compound, theory, remark, k_hop per path along the easiest direction (T = 25 °C) [s⁻¹], k_hop per path along the easiest direction (T = 100 °C) [s⁻¹], k_hop per path along the easiest direction (T = 250 °C) [s⁻¹], k_hop per path along the easiest direction (T = 400 °C) [s⁻¹]
single Pt atom adsorbed on monolayer 1T-SnS2, transition-state theory on rev-vdW-DF2 with r2SCAN+rVV10's prefactor, the same calculation in r2SCAN+rVV10 missed its lab check on barriers, 2.8e-16, 1.4e-10, 0.00042, 1.7
single Fe atom adsorbed on monolayer 1T-HfS2, transition-state theory on HSE06//r2SCAN+rVV10 with r2SCAN+rVV10's prefactor, the same calculation in r2SCAN+rVV10 missed its lab check on barriers; the program warned about an electronic state; may depend on the cell and k-mesh; assumes that the spin changes freely along the path, 0.42, 190, 190000, 8.9e+06
single Ni adatom on Ru(0001) with both in-plane lattice constants reduced by 3%, transition-state theory on r2SCAN+rVV10, not checked against measurements, 1e+09, 5.3e+09, 3.5e+10, 1e+11
a single Fe adatom on monolayer 1T-ZrS2, transition-state theory on PBEsol with r2SCAN+rVV10's prefactor, the same calculation in r2SCAN+rVV10 missed its lab check on barriers, 9.4e-13, 9.1e-08, 0.043, 61